Crystal	System	Method	Remark	Reaction energy ΔE_rxn for H2O uptake (per cell, bare-film reference, negative if downhill) [eV]
free-standing Hf0.5Zr0.5O2 slab (parent phase: polar orthorhombic Pca21, orientation: (101), cation layers: 4)	[001] polar axis, Hf and Zr on alternating atomic planes, adsorption of 3 H2O per face plus transfer of 1 H⁺ from the positive to the negative face in each 37 Å² cell	r2SCAN on r2SCAN+rVV10 geometries	not checked against measurements; the bare film is only metastable	-9.129